[ωB97M-V//PBE0-D3(BJ)] the gas-phase reaction SiH3(CH2SiMe3) → SiH2 + SiMe4: reaction enthalpy at 298 K = 230.3 kJ mol⁻¹, reaction Gibbs free energy at 298 K and 1 bar = 190 kJ mol⁻¹, reaction Gibbs free energy at 500 K and 1 bar = 161 kJ mol⁻¹, reaction Gibbs free energy at 700 K and 1 bar = 132 kJ mol⁻¹